[r²SCAN+rVV10] one bismuth atom on an unsupported, defect-free monolayer of 1H-MoSe2 (remark: not checked against measurements; assumes that the spin changes freely): barrier to pass through the sheet from where it lands = 5.80 eV